Computed values

- β-gallium oxide, silicon-oxygen pair (Si_Ga–O_i), ground-state structure at each charge state q: DFT (r2SCAN) (remark: not checked against measurements) trace of the relaxation volume tensor for q = +1, EF at the VBM 6.8 Å³, relaxation volume for q = +1, EF at the CBM 14.0 Å³, dE_f/dε_∥ ((001) biaxial strain, tension positive, charge state +1, EF = E_VBM) 24 meV/%, slope of defect formation energy vs. tensile strain, uniaxial stress along [100], charge +1, Fermi level at the valence band edge 4 meV/%
- m-hafnium oxide, tungsten-vacancy pair (W_Hf–V_Hf), ground-state structure at each charge state q: hybrid DFT (HSE06) (remark: not checked against measurements) trace of the relaxation volume tensor for q = -3, EF at the VBM 2.0 Å³, relaxation volume for q = -3, EF at the CBM 1.8 Å³